Calculated properties

crystal & symmetry & theory & calculated maximum bandgap in the neighbourhood of the Fermi energy [eV] & calculated highest occupied to lowest unoccupied eigenvalue gap [eV] \\
\hline
Al2GaP2As & P3m1 & HSE06 hybrid DFT & 1.910 & 1.910 \\